## LiNi3 (Pm-3m)
DFT (LDA) results
average DOS within approximately ±0.4 eV of the Fermi level: 1.239 states/eV per atom
largest local magnetic moment (spin contribution): 0.000 Bohr magnetons

## VSe (Pnma)
hybrid DFT (HSE06) results
average DOS within approximately ±0.4 eV of the Fermi level: 0.447 states/eV per atom

## monoclinic Cd₃Pt₆CoNi₂ (C2/m, no. 12)
HSE03 results
average DOS within approximately ±0.4 eV of the Fermi level: 0.305 states/eV per atom
spin polarization near the Fermi level: -16.61 %
largest local magnetic moment (spin contribution): 2.663 Bohr magnetons

## MnRu (Pmma)
DFT-PBEsol results
average DOS within approximately ±0.4 eV of the Fermi level: 1.068 states/eV per atom
ω_max(Γ) of the simulation cell: 284.3 cm^-1

## Ir2CdGa (Cmmm)
DFT (LDA) results
average DOS within approximately ±0.4 eV of the Fermi level: 0.457 states/eV per atom

## cubic Ir₃RhIn₄ (Im3̄m, no. 229)
DFT (r2SCAN) results
average DOS within approximately ±0.4 eV of the Fermi level: 0.470 states/eV per atom
ω_max(Γ) of the simulation cell: 200.6 cm^-1

## hexagonal tantalum diboride (P6₃/mmc, no. 194)
r²SCAN-L results
average DOS within approximately ±0.4 eV of the Fermi level: 0.104 states/eV per atom

## orthorhombic Hf₃TeSe (Cmcm, no. 63)
HSE06+D3(BJ) results
average DOS within approximately ±0.4 eV of the Fermi level: 0.295 states/eV per atom
enthalpy of mixing ΔH_mix from the I4/mmm end members Hf₃Te₂ and Hf₃Se₂: 22.05 meV atom⁻¹

## monoclinic MoW₅Pt₂ (C2/m, no. 12)
DFT-PBEsol results
average DOS within approximately ±0.4 eV of the Fermi level: 0.756 states/eV per atom
Voigt–Reuss–Hill shear modulus: 116.3 GPa
isotropic Young's modulus in the Voigt–Reuss–Hill (VRH) scheme: 309.6 GPa
ω_max(Γ) of the simulation cell: 237.3 cm^-1
enthalpy of mixing ΔH_mix from the P2/m end members Mo₃Pt and W₃Pt: 3.351 meV atom⁻¹
ν (Hill average): 0.331

## orthorhombic W₂Mo₄Co₃Ru (Amm2, no. 38)
DFT-PBEsol results
remark: doubtful: two programs disagree under PBEsol
average DOS within approximately ±0.4 eV of the Fermi level: 1.025 states/eV per atom
largest local magnetic moment (spin contribution): 0.798 Bohr magnetons

## monoclinic NbTeS (P2/m, no. 10)
vdW-DF3-opt1 results
average DOS within approximately ±0.4 eV of the Fermi level: 0.558 states/eV per atom
enthalpy of mixing ΔH_mix from the P3̄m1 end members NbTe₂ and NbS₂: -6.562 meV atom⁻¹

## tetragonal Hf₃Se₂ (I4/mmm, no. 139)
rVV10 results
average DOS within approximately ±0.4 eV of the Fermi level: 0.414 states/eV per atom
ω_max(Γ) of the simulation cell: 204.1 cm^-1

## trigonal TlInS (P3m1, no. 156)
SCAN+rVV10 results
remark: doubtful
average DOS within approximately ±0.4 eV of the Fermi level: 0.215 states/eV per atom

## trigonal Y₃AuZn₂ (P3̄m1, no. 164)
PBEsol+U results
average DOS within approximately ±0.4 eV of the Fermi level: 0.820 states/eV per atom

## tetragonal Ta₂WMo (P4/mmm, no. 123)
WC results
average DOS within approximately ±0.4 eV of the Fermi level: 0.757 states/eV per atom

## TiAlRu2 (C2/m)
GAM results
average DOS within approximately ±0.4 eV of the Fermi level: 0.689 states/eV per atom

## rhombohedral Nb₃MoS₈ (R3m, no. 160)
PBEsol+SOC results
average DOS within approximately ±0.4 eV of the Fermi level: 0.626 states/eV per atom

## orthorhombic BaAlNiGe₂ (F222, no. 22)
hybrid DFT (HSE06) results
average DOS within approximately ±0.4 eV of the Fermi level: 0.263 states/eV per atom
ω_max(Γ) of the simulation cell: 315.0 cm^-1

## tetragonal Ti₂PdAl₈ (P4/mmm, no. 123)
PBEsol+SOC results
average DOS within approximately ±0.4 eV of the Fermi level: 0.500 states/eV per atom

## monoclinic ZrTiTe₆ (Pm, no. 6)
LDA (VWN) results
average DOS within approximately ±0.4 eV of the Fermi level: 0.345 states/eV per atom

## tetragonal Ti₈Mo₂NiPt (I4/mmm, no. 139), +0.75% biaxial strain in the (100) plane
hybrid DFT (HSE06) results
average DOS within approximately ±0.4 eV of the Fermi level: 0.988 states/eV per atom
ΔE vs. the undeformed cell: 1.230 meV atom⁻¹
half-trace of the in-plane stress tensor (compression negative): 1.568 GPa

## Zr6CN5 (P-31m), on the lattice of Nb6CN5
DFT (r2SCAN) results
average DOS within approximately ±0.4 eV of the Fermi level: 0.273 states/eV per atom

## cubic Hg₃PtSn₈ (Pm3̄m, no. 221)
MS1 results
remark: doubtful
average DOS within approximately ±0.4 eV of the Fermi level: 0.532 states/eV per atom

## IrRuPt2O8 (Immm)
DFT (r2SCAN) results
remark: doubtful: the cells may be in different spin or electronic states, so their differences needn't come from the stated change
average DOS within approximately ±0.4 eV of the Fermi level: 0.272 states/eV per atom
ω_max(Γ) of the simulation cell: 770.8 cm^-1